First-principles data

Calculations on CdZn2Se3 in P63mc with MACE-MPA-0+D3(BJ) (machine-learned potential) yield a volume of 24.7 Å³ per atom. With PET-OMat-S (machine-learned potential), we obtain for hexagonal Ta2NbV3N6 in #174 a volume of 10.6 Å³ per atom.